tetragonal Cs₂NiCl₅ [P4/mmm] by HSE06 -> magnetic moment 0.00 μ_B/atom
tetragonal O [P4₁2₁2], P = 4 GPa by r2SCAN+D3(BJ) -> magnetic moment 1.00 μ_B/atom
orthorhombic FrTlMnF₅ [Pmmm] by Hartree-Fock -> magnetic moment 0.00 μ_B/atom
rhombohedral PbNiC₂O₆ [R-3m], P = 2.5 GPa by HSE06 -> magnetic moment 0.20 μ_B/atom